Calculated properties

Sc2GaC in R3m, on the lattice of Ti2GaC; HSE06; computed band-gap energy: 0.00 eV
Mg₃YZn₄ in P4/mmm, No. 123; OFR2; electronic DOS in a window of about ±0.2 eV centered on the Fermi energy: 0.412 states/eV per atom
La₆Cu₂SiGeSe₁₄ in P3, No. 143, uniaxial strain ε = -3.6% along [11̄00]; TPSS; computed band-gap energy: 1.46 eV
Rb2PI5 in I4mm; HSE06; ρ_calc: 3.754 g cm⁻³; average distance from each atom to its closest neighbor: 2.999 Å; lattice parameter a: 8.535 Å; c: 10.16 Å; d_avg (I site to first-shell neighbours): 2.728 Å
Rb₂NaTa₃O₉ in P3̄m1, No. 164; r²SCAN (remark: doubtful); hole eff. mass (directional harmonic avg.): 1.501 m0
Ga₃Al₂As₄Sb in Cm, No. 8; PBEsol; formation energy per atom: -0.30 eV per atom
WSi in P4/nmm, No. 129; HSE06; average volume per atom: 13.9 Å³/atom
AsSeCl in P2₁/m, No. 11; LDA; hole eff. mass (directional harmonic avg.): 1.275 m0; shear modulus (VRH average): 17.42 GPa; Hill-averaged Young's modulus: 44.56 GPa; Poisson's ratio (Hill): 0.279
dicobalt carbide (Co₂C) in Pnnm, No. 58; HSE06; electronic DOS in a window of about ±0.2 eV centered on the Fermi energy: 0.475 states/eV per atom
Zr₂HfC₃ in Immm, No. 71; r²SCAN; computed band-gap energy: 0.00 eV
ScMo₅ in P4/mmm, No. 123; PBEsol+DMFT; maximum long-time d-shell magnetic moment in the paramagnetic phase: 0.140 Bohr magnetons; largest instantaneous d-shell magnetic moment: 1.784 Bohr magnetons; ratio of the quasiparticle effective mass to the band mass: 1.098
Ca₄AlAs in P4/mmm, No. 123; HISS; electronic DOS in a window of about ±0.2 eV centered on the Fermi energy: 0.252 states/eV per atom
Hf₂Te₂SeS₇ in P1, No. 1; r2SCAN+D3(BJ); computed band-gap energy: 1.13 eV
InAl4As4Sb in Imm2; r²SCAN; average electron effective mass: 0.19 m0
Rb₂HfBr₆ in I4/m, No. 87; r²SCAN; single-crystal elastic constant C33: 14.50 GPa; single-crystal elastic constant C44: 5.32 GPa; Poisson's ratio (Hill): 0.319; polycrystalline longitudinal elastic wave velocity vl: 2.060 km s⁻¹; isotropic aggregate VS: 1.062 km s⁻¹; Debye temperature from elastic constants: 108.7 K
CsHgBiF₆ in P312, No. 149; PET-MAD-S 1.6 (machine-learned potential); formation energy per atom: -2.33 eV per atom
rutile WO2 in P42/mnm; TPSS; computed band-gap energy: 0.00 eV
In₂Ga₃NAs₄ in R3m, No. 160, +2% isotropic strain within the (0001) plane; PBEsol (remark: without LO-TO splitting); maximum zone-center phonon frequency (no LO-TO splitting): 563 cm⁻¹
PtSbSe in Pmn21; PBEsol (remark: without LO-TO splitting); maximum zone-center phonon frequency (no LO-TO splitting): 210 cm⁻¹
Ge3SSeTe in Cm; PET-OMat-S (machine-learned potential); average volume per atom: 24.7 Å³/atom
MoW₃N₄ in Amm2, No. 38; vdW-DF-cx (remark: doubtful: it includes the strain energy of another functional's geometry); formation energy per atom: -0.58 eV per atom
ZrCuGe₂ in P4/nmm, No. 129; BLYP; average volume per atom: 17.9 Å³/atom
CsRb2MgBr5 in Immm, -1.5% biaxial strain in the (100) plane; HSE06; computed band-gap energy: 4.99 eV
TaNbBi₂ in Pmm2, No. 25, +2% (010) biaxial strain, out-of-plane dimension fixed; PET-MAD-S 1.6 (machine-learned potential); strain energy Es: 14.30 meV/atom; average in-plane stress (tensile positive): 4.768 GPa
TiNbGaC in P6̄m2, No. 187; PET-OMat-S (machine-learned potential); K0: 151 GPa
Y₂Si₃Al₃ in Pmmm, No. 47; PBEsol; electronic DOS in a window of about ±0.2 eV centered on the Fermi energy: 0.412 states/eV per atom
bismuth telluride (Bi₂Te₃) in C2/m, No. 12; AK13; computed band-gap energy: 1.05 eV [observed: Bi2Te3 (tellurobismuthite, R-3m): band gap = 0.15 eV]
LuAt₃ in Cmcm, No. 63, in the unit cell of LaAt₃; HSE06+D3(BJ); computed band-gap energy: 2.12 eV
Au₂CuAl₃ in P3̄m1, No. 164; TM; formation energy per atom: -0.17 eV per atom
SiGe3Cl8 in Pm; DSH; computed band-gap energy: 3.73 eV
orthorhombic beryllium silicon nitride in Pna2₁, No. 33; r²SCAN; longest center-to-vertex distance in the Be coordination polyhedron: 1.780 Å
AgHg₂GaTe₄ in I4̄2m, No. 121; MACE-MPA-0 (machine-learned potential); formation energy per atom: -0.25 eV per atom